Simulation summary

- Sr2IrAuAl4 (Amm2): r²SCAN g(EF) 0.44 per eV per atom